Simulation summary

When the (0 1 0) surface plane of Tutton's salt Cs2Fe(SO4)2·6H2O (O termination above OH, from the bulk band edges) is calculated with HSE06, the VBM depth below vacuum is 5.35 eV.

We ran r²SCAN+rVV10 on the (1 0 0) surface plane of monoclinic SiS2 (silicon(IV) sulfide) (space group P2_1/c) (S termination above S and Si, from the bulk band edges) and found that its VBM depth below vacuum is 6.75 eV.

We ran r²SCAN+rVV10 on the (1 0 0) surface plane of orthorhombic CsSeCN (caesium selenocyanate) (space group Pnma) (Se termination above C (out of CsC), N, Cs (out of CsC) and Se, from the bulk band edges) and found that its VBM depth below vacuum is 6.78 eV.

When the (10-14) surface of CaCN2 (space group R-3m) (ending in N over CaC, from the bulk band edges) is calculated with HSE06, the VBM depth below vacuum is 6.22 eV.

When the (1 0 0) surface plane of orthorhombic strontium calcium chromium fluoride SrCaCrF7 (space group Pnma) (F termination above CaF4, from the bulk band edges) is calculated with HSE06, the VBM depth below vacuum is 8.57 eV.

When the (101) surface of Cu2MgGeSe4 (space group I-42m) (ending in half a plane of Mg over Se, from the bulk band edges) is calculated with r2SCAN, the VBM depth below vacuum is 5.41 eV.

We ran HSE06 on the (010) surface of SnB4O7 (space group Pmn21) (ending in Sn (out of SnB2) over 2 O, 2 B (out of SnB2) and O, from the bulk band edges) and found that its VBM depth below vacuum is 5.64 eV.

We ran r2SCAN on the (1 0 0) surface plane of orthorhombic K-Au-Sn compound K3AuSn4 (space group Pmmn) (Sn termination above K3AuSn2, from the bulk band edges) and found that its VBM depth below vacuum is 3.74 eV.